{"formula": "In2Ga4P3As3", "sg": "P-4m2", "case": "H_i× defect, 24-atom cell", "xc": "r²SCAN", "remark": "doubtful: two programs disagree under PBEsol", "total spin magnetic moment of the cell [μ_B]": 1}
{"formula": "Rb2Ag2ZrSe2Te2", "sg": "C2", "case": "Se_Ag× defect (site 2 of 2), 36-atom cell", "xc": "r2SCAN+rVV10", "total spin magnetic moment of the cell [μ_B]": 1, "largest single-site spin moment (m_max) [μ_B]": 0.142}
{"formula": "Ba2Sr7", "sg": "P-31m", "case": "H_i× defect, 27-atom cell", "xc": "r²SCAN", "remark": "doubtful: the moment doesn't fit the electron count, so bands are partly filled on this k-mesh", "total spin magnetic moment of the cell [μ_B]": 2, "largest single-site spin moment (m_max) [μ_B]": 0.030}
{"formula": "In5Ga2P5As2", "sg": "Cm", "case": "v_As× defect (next to 3 Ga and 1 In), 42-atom cell", "xc": "r²SCAN", "remark": "doubtful", "total spin magnetic moment of the cell [μ_B]": 0.333, "largest single-site spin moment (m_max) [μ_B]": 0.045}